Tl₂MnSnTe₄ in I4̄2m, tetragonal by derived from Berry phases for the Born charges (r2SCAN+rVV10) => mean Born charge of Sn 2.86 e